the C11b WSi2(110) / about 10 Å of melt-quenched TaN / C11b WSi2(110) junction, mean of 3 small samples, listed from the bottom up, close-packed rows parallel; r2SCAN + Landauer transport (remark: this method missed its lab check on sharp joins of pure metals; a learned potential made the glass; sensitive to the cell, as the crystal has few channels); resistance–area product (RA): 20.2 fΩ m²
onefold-coordinated O atom bonded to a single Si near the interface of amorphous SiO2 on monolayer MoS2, 0.5 Å into the amorphous SiO2 from interface 1; HSE06+D3(BJ) (remark: one site in one model); total spin magnetisation in charge state +1: 0.00 μ_B; closest-neighbor bond length of the O atom, to S, charge state +1: 1.573 Å; IAO atomic charge of O for the defect in charge state +1: -0.80 e
CH2C(C)C(C)CH2 adsorbed on Ru(0001) precovered with 3.9 O per nm², 1.02 nm² cell; rev-vdW-DF2 (remark: this method missed its lab check on clean surfaces; the layer rearranges into a higher form than its reference, and a lower one may exist); formation energy with CH4(g) and H2(g) as reference states: 6.19 eV; change in adsorption energy relative to the clean surface (positive = weaker binding): 0.90 eV
wurtzite Zn0.67Mg0.33O with scandium substituted on 4.17% of cation sites and a compensating cation-vacancy concentration of 2.08% of cation sites, stress-free, one quasi-random Zn29Mg16Sc2O48 cell; HSE06 (remark: not checked against measurements); static dielectric constant perpendicular to c at fixed strain: 7.06; static dielectric tensor component ε_33 at fixed strain: 10.93
the gas-phase reaction SiH3(NH2) → SiH3 + NH2; CCSD(T)//PBE0-D3(BJ) (remark: not checked against measurements); DH_298 (bond dissociation enthalpy): 424.5 kJ/mol
cassiterite (SnO2), substitutional In impurity at the Sn site, in its lowest form at each charge; HSE06 (remark: the supercell may bias an open shell's anisotropy; not checked against measurements); strain derivative of the formation energy in charge state 0 under tensile biaxial strain in the (001) plane: -85 meV/%; strain derivative of the defect formation energy under uniaxial tension along [100], charge state 0: -18 meV/%
the reaction Mo((CH3)3CN)2(N(CH3)2)2* → Mo((CH3)3CN)2(CH3NCH2)(N(CH3)2)* + H* on Mo(110) precovered with 2.3 (CH3)3CN per nm², 1.75 nm² cell; harmonic transition-state theory on rev-vdW-DF2 (remark: this method missed its lab check on clean surfaces' barriers; may be too fast, as any rise to the separated fragments isn't counted); log10 k_fwd (s⁻¹) at 200 °C: 9.2; log10 k_fwd (s⁻¹) at 300 °C: 9.8; log10 k_fwd (s⁻¹) at 400 °C: 10.2; common logarithm of the reaction probability per surface collision from the gas phase at 300 °C, layer blocking not included: -0.5
N on O's site in amorphous InGaZnO4, at an O site originally bonded to Ga at 1.86 Å, Zn at 1.97 Å, In at 2.21 Å; HISS (remark: a learned potential made the glass; not checked against measurements, and a related check on crystals missed; a single hole may be bound too weakly; one site in one model); (+/0) charge transition level below the CBM: 0.94 eV; (0/−) charge transition level below the CBM: 1.08 eV; (+/0) charge transition level above the VBM: 2.61 eV; (0/−) charge transition level above the VBM: 2.47 eV
gaseous SnCl3(NEtMe)⁻, doublet, anion of: trichloro(ethylmethylamido)tin; ωB97X-D3(BJ); Hirshfeld spin on the ethylmethylamide ligand: 0.06
AlN (aluminum nitride) (P63mc, no. 186), ordered alloy with magnesium at a site fraction x = 1/8 on the aluminum sublattice, wurtzite structure, neutral Al7MgN8 cell of symmetry P3m1, in tension along [0001], other stresses relaxed; PBEsol; true tensile stress σ at ε = 15%: 36.6 GPa; true tensile stress σ at ε = 15.6%: 37.0 GPa; true tensile stress σ at ε = 16.2%: 36.6 GPa; true tensile stress σ at ε = 16.6%: 36.0 GPa; true tensile stress σ at ε = 16.9%: 37.6 GPa; true tensile stress σ at ε = 17.5%: 27.9 GPa
the Σ5 (210)[001] symmetric tilt grain boundary in fluorite CoSi2; PBEsol (remark: not checked against measurements; may include another fault beside the boundary; a lower structure may exist); GB energy: 0.839 J/m2
slab model of the tetragonal HfO2 (110) surface (P42/nmc, free-standing, 6 cation layers), indexed on a 3.6 × 3.6 × 5.2 Å cell, with 1 HCl taken up on each face per 26 Å² cell; r2SCAN+rVV10 (remark: not checked against measurements; the film left that phase as it relaxed, and what it became depends on the search); average bond length of 4-fold coordinated surface O: 2.20 Å; mean QTAIM charge of surface O with 4 nearest-neighbour cations: -1.35 e; mean surface M–(μ_2-OH) distance: 2.12 Å; mean net Bader charge of OH bridging 2 cations at the surface: -0.66 e